Within r2SCAN on r2SCAN+rVV10 geometries, the reaction Si-C + HBr → Si-Br + H-C of one molecule with one Si-C bond in non-crystalline SiOCN with 11 atom % H (represented by Si40O40N18C10H14) (at a single typical bond 1.86 Å long, where the attacked Si has 2 Si–O, 1 Si–N and 1 Si–C bonds and the leaving C has 2 C–H and 2 C–Si bonds, the reacting one at 109°, 110° and 112° to the others) (remark: the same calculation in r2SCAN+rVV10 missed its lab check on reaction energies; the glass is a bond-switching model) is found to have a reaction energy (from the free gas and the empty glass, negative if favourable) of 0.31 eV.